First-principles data

Task: estimate the PBEsol result for the AuBiSr(1 1 0) surface [F-43m, #216] (10.0 Å thick film).
Answer: DOS near E_F (about ±0.2 eV) 0.149 states/eV per atom

Task: estimate the LDA+SOC result for the (111) surface of UIr3 [Pm-3m] (9.2 Å film).
Answer: DOS near E_F (about ±0.2 eV) 1.306 states/eV per atom